First-principles data

With optB88-vdW, we obtain for neutral V_{La} in Ge4La2Pd3Ru in P-4m2 (30-atom cell, from the pure elements) (remark: doubtful: it includes the strain energy of another functional's geometry) a formation enthalpy of 3.89 eV.
With OFR2, we obtain for a neutral He interstitial in Sr3CaO4 in Pm-3m (32-atom cell, from the pure elements) (remark: doubtful: it includes the strain energy of another functional's geometry) a formation enthalpy of 1.17 eV.
Calculations on neutral V_{Te} (site 3 of 3) in Cd2S3Te3Zn4 in P3m1 (48-atom cell, from the pure elements) with LDA (remark: doubtful: it includes the strain energy of another functional's geometry) yield a formation enthalpy of 3.74 eV.
With PBEsol, we obtain for neutral C_{i} in In4Pd2Rh in I4/mmm (28-atom cell, from the pure elements) a formation enthalpy of 4.01 eV.
With r2SCAN, we obtain for neutral V_{O} (next to 2 Ge and 1 Mg) in Ge3Mg4O16Sn3 in P3m1 (26-atom cell, from the pure elements) a formation enthalpy of 4.42 eV.
With r2SCAN, we obtain for neutral V_{Ga} (next to 1 Ga and 3 Se) in ordered GaSe0.5S0.5 in R-3m (32-atom cell, from the pure elements) (remark: doubtful: it includes the strain energy of another functional's geometry) a formation enthalpy of 2.80 eV.
Calculations on neutral V_{Sc} (site 2 of 2) in ordered Sc0.4In0.6N in R3m (30-atom cell, from the pure elements) with r²SCAN+D3(BJ)-ATM yield a formation enthalpy of 10.26 eV.
With HSE06, we obtain for a neutral Nb vacancy in ScNbSi in I4/mmm (30-atom cell, from the pure elements) (remark: doubtful: it includes the strain energy of another functional's geometry) a formation enthalpy of 2.07 eV.
Calculations on neutral V_{Sr} in Ge2RhRuSr2 in P-4m2 (24-atom cell, from the pure elements) with r2SCAN yield a formation enthalpy of 1.87 eV.
With HSE06, we obtain for a neutral S-on-Mo antisite in a sheet of WMoS4 (24-atom cell, from the pure elements) a formation enthalpy of 7.14 eV.
With PBEsol, we obtain for a neutral Np vacancy in NpB2 in P6/mmm (24-atom cell, B-rich) a formation enthalpy of 2.95 eV.
Calculations on neutral V_{S} (next to 3 Cr and 1 Cu) in AsCr3Cu2S8 in R-3m (28-atom cell, from the pure elements) with PBEsol yield a formation enthalpy of 2.50 eV.